| compound | symmetry | theory | average on-site force constant of Li [N/m] | average on-site force constant of Mo [N/m] | average on-site force constant of N [N/m] |
|---|---|---|---|---|---|
| Li₆MoN₄ (lithium molybdenum nitride) | P4₂/nmc | r2SCAN meta-GGA | 81 | 743 | 244 |